[PBEsol] Pd5Se [P-1]: Debye temperature from elastic constants = 266.8 K
[LDA] AuNi (001) [P4/nmm], film thickness 6.9 Å: work function = 5.4 eV
[PBEsol] Sn5Sr3 [Cmcm]: electronic density of states near the Fermi level (within about 0.4 eV) = 0.404 states/eV per atom
[PBEsol] ε-W2C: electronic density of states near the Fermi level (within about 0.2 eV) = 0.566 states/eV per atom
[HSE06] ZnHg2Te3 [I-4m2]: a-axis length = 4.536 angstrom, cell length c = 19.32 angstrom, volumetric mass density = 7.096 g/cm3, average nearest-neighbour interatomic distance = 2.759 angstrom, minimum nearest-neighbour distance = 2.691 angstrom
[CHGNet 0.3.0 (machine-learned potential)] VTiO4 (010) [Imm2], film thickness 7.5 Å: surface energy σ = 0.4 J/m²
[LDA] La6CN2 [P-1], (100) surface, 10.7 Å film: electronic density of states near the Fermi level (within about 0.2 eV) = 0.900 states/eV per atom
[LDA] In2Ga4As5Sb [C2], Te substituting for As (site 1 of 3), 1 in 10 (remark: doubtful: it includes the strain energy of another functional's geometry): ΔE_sub = 0.4 eV
[HSE06] CrAsTe [P213]: maximum local spin moment = 3.154 Bohr magnetons
[r2SCAN+D3(BJ)-ATM] AuCu3Al2 [C2/c]: electronic density of states near the Fermi level (within about 0.4 eV) = 0.205 states/eV per atom
[PBEsol] ordered W0.75Mo0.25Ge0.25Si1.75 [Imm2], Zr atom occupying a W lattice site (next to 1 Ge and 9 Si), 1-in-9 replacement: electronic density of states near the Fermi level (within about 0.4 eV) = 0.216 states/eV per atom
[r2SCAN] Mg2AuAg, (110) film, about 9 Å thick: electronic density of states near the Fermi level (within about 0.2 eV) = 0.326 states/eV per atom
[SOGGA] Ca2Ir2GaSi [P4mm], Mg substituting for Ca (8-fold site), 1 in 8 (remark: doubtful: it includes the strain energy of another functional's geometry): ΔE_sub = 0.6 eV
[PBEsol] NiLa2Sb [Pnma]: Debye temperature from elastic constants = 217.6 K
[PET-OMat-S+D3(BJ) (machine-learned potential)] Ga2Mg2S2Se3 [P-3m1]: G_VRH = 21.61 GPa, E_VRH = 54.80 GPa, C11 = 96.22 GPa, C12 = 34.05 GPa, C13 = 15.23 GPa, C33 = 53.61 GPa
[HSE06] AuNb (100) [Cmme], film thickness 3.6 Å: work function = 4.2 eV